compound; system; method; remark; result
D513 Ni2Al3(11-20) with one adsorbed C atom per cell; 135 Å² surface supercell; r2SCAN; -; "average Al–C bond length between deposited atoms and the substrate 2.08 angstrom; average Ni–C bond length between deposited atoms and the substrate 1.89 angstrom"
RuAl(110) substrate with the CsCl-type structure and a thin melt-quenched SiOCH coating; layer with 57 atoms nm⁻², mean of 2 structures, cell cross-section 101 Å²; r2SCAN; a learned potential made the layer; "average Al–C bond length between deposited atoms and the substrate 2.34 angstrom; average Al–O bond length between deposited atoms and the substrate 1.83 angstrom; average Ru–C bond length between deposited atoms and the substrate 1.94 angstrom; average Ru–H bond length between deposited atoms and the substrate 1.79 angstrom; average Ru–O bond length between deposited atoms and the substrate 2.26 angstrom; average Ru–Si bond length between deposited atoms and the substrate 2.38 angstrom"
P21/m AuAl(010) with one adsorbed C atom per cell; 160 Å² surface cell, cell with β = 92°; r2SCAN; -; "average Al–C bond length between deposited atoms and the substrate 1.96 angstrom; average Au–C bond length between deposited atoms and the substrate 2.56 angstrom"
RuAl(110) substrate with the CsCl-type structure and a thin melt-quenched SiC coating; layer with 44 atoms nm⁻², mean of 2 structures, cell cross-section 101 Å²; r2SCAN; a learned potential made the layer; "average Al–C bond length between deposited atoms and the substrate 2.10 angstrom; average Al–Si bond length between deposited atoms and the substrate 2.63 angstrom; average Ru–C bond length between deposited atoms and the substrate 2.24 angstrom; average Ru–Si bond length between deposited atoms and the substrate 2.44 angstrom"
Al-terminated L12 Al3Sc(100) with one adsorbed C atom per cell; 134 Å² surface supercell; r2SCAN; -; "average Al–C bond length between deposited atoms and the substrate 2.02 angstrom; average Sc–C bond length between deposited atoms and the substrate 2.46 angstrom"
CsCl-type OsAl(110) with one adsorbed C atom per cell; 102 Å² surface cell; r2SCAN; the bare face reconstructs in this cell; "average Al–C bond length between deposited atoms and the substrate 2.16 angstrom; average Os–C bond length between deposited atoms and the substrate 1.91 angstrom"
Al-terminated C2/m CuAl(001) with one adsorbed C atom per cell; cut with its top layer 0.22 Å above the next (Al) layer, termination variant 1, 146 Å² surface cell, cell with β = 125°; r2SCAN; the bare face reconstructs in this cell; average Al–C bond length between deposited atoms and the substrate 1.97 angstrom